Simulation summary

| Crystal | Space group | System | Theory | Remark | Result |
|---|---|---|---|---|---|
| double perovskite PtCoLa₂O₆(010) surface | - | film thickness 5.8 Å | DFT-PBEsol | doubtful: the gap is so narrow that the bands may be crossed or inverted | computed band gap 0.03 eV |
| LaTiAlGe2 | I-4m2 | Mo substituting for Ti, 1 in 5 | DFT-r2SCAN | - | substitution energy 1.28 eV |